We ran r²SCAN on Hf<sub>3</sub>Zn<sub>7</sub>Al<sub>2</sub> in R-3m, rhombohedral and found that its calculated band gap including spin-orbit coupling is 0.00 eV. When C<sub>16</sub>H<sub>12</sub>Cl<sub>2</sub>O<sub>2</sub>S in P-1, triclinic is calculated with r²SCAN, the r2SCAN gap without SOC is 2.83 eV.